Computed values

The reaction Si-CH3 + H2 → Si-H + CH4 of one molecule with one Si-CH3 bond in a-SiCN:H with 39 at.% H (modeled as Si36N22C28H54) (at one 1.87 Å bond picked for a low transition state, with the attacked Si bonded to 2 N and 2 C, and the leaving C to 3 H and 1 Si at angles of 109°, 110° and 114° to the bond, at the transition state) was studied in r²SCAN+rVV10 (remark: the glass is a bond-switching model; other bonds change too), where its QTAIM charge of the attacked Si center equals 2.89 e, its q_Bader(leaving C) equals -0.48 e, its QTAIM charge of the molecule's attacking H atom equals -0.51 e and its Bader charge on the transferred H atom equals 0.10 e.
Within r²SCAN+rVV10, the reaction Si-CH3 + H2 → Si-H + CH4 of one molecule with one Si-CH3 bond in porous organosilicate glass (SiCOH) with two methyl groups to three Si (modelled as Si27C18O45H54) (at one 1.84 Å bond picked for a low transition state, with the attacked Si bonded to 3 O and 1 C, and the leaving C to 3 H and 1 Si at angles of 109°, 111° and 112° to the bond, in the product) (remark: the glass is a bond-switching model) is found to have a QTAIM charge of the attacked Si center of 3.13 e and a QTAIM charge of the molecule's attacking H atom of -0.67 e.